DFT results

| Formula | Space group | System | Functional | Atomic volume [Å³ per atom] |
|---|---|---|---|---|
| TaNbVN3 | P-6 | -4.5% biaxial strain in the (0001) plane | PET-MAD-S 1.6 (machine-learned potential) | 10 |
| BGa5P6 | #156 | - | PET-OMat-S (machine-learned potential) | 19 |
| B2Ga2N3Sb | #38 | - | PET-OMAD-S (machine-learned potential) | 22 |
| Pb2SnSe3 | Pmmm | at 3 GPa | MACE-MPA-0 (machine-learned potential) | 25 |